First-principles data

Formula	Case	Method	Remark	Result
NH2(a) + O(a) → NH(a) + OH(a) on CsCl-type RuSi(110) (Ru/Si-terminated)	-	harmonic transition-state theory on optB88-vdW//rev-vdW-DF2	the same calculation in rev-vdW-DF2 missed its lab check on barriers; a lower minimum lies just before the saddle	base-10 logarithm of the per-site forward rate constant in s⁻¹ at 200 °C and unit coverages 5.8; base-10 logarithm of the per-site forward rate constant in s⁻¹ at 300 °C and unit coverages 7.0; base-10 logarithm of the per-site forward rate constant in s⁻¹ at 400 °C and unit coverages 7.9
the reaction HBr* → Br* + H* on Mo(110) precovered with 6.2 Br per nm²	1.12 nm² cell	harmonic transition-state theory on r²SCAN+rVV10//rev-vdW-DF2	the same calculation in rev-vdW-DF2 missed its lab check on clean surfaces' barriers; the saddle is mainly another motion than the bond's breaking	base-10 logarithm of the forward reaction rate constant in s⁻¹ at 200 °C 13.0; base-10 logarithm of the forward reaction rate constant in s⁻¹ at 300 °C 13.1; base-10 logarithm of the forward reaction rate constant in s⁻¹ at 400 °C 13.1; log10 of the reverse rate constant in s⁻¹ at 300 °C, per site at unit coverages -7.4